We ran rMS-RPBEl on ZrPt₆Al in P4/mmm and found that its formation energy per atom is -0.9 eV atom⁻¹.

When RbCdYBrCl₅ in P1 is calculated with PET-MAD-S 1.6 (machine-learned potential), the formation energy per atom is -2.1 eV atom⁻¹.

We ran DFT (r2SCAN) on Ti₃WRu₂ in P4/mmm and found that its formation energy per atom is -0.5 eV atom⁻¹.

When ZrScAg₈ in P4/m is calculated with WC, the formation energy per atom is -0.2 eV atom⁻¹.

We ran DFT-PBEsol on Cd₂HgBe₂S₅ in R3m and found that its formation energy per atom is -0.6 eV atom⁻¹.

When KIF in I4/mmm is calculated with DFT-PBEsol, the formation energy per atom is -1.9 eV atom⁻¹.

When Mo₂NiSi₂ in P4/mbm is calculated with DFT (LDA), the formation energy per atom is -0.4 eV atom⁻¹.

We ran DFT (r2SCAN) on B19 MoRh in Pmma and found that its formation energy per atom is -0.2 eV atom⁻¹.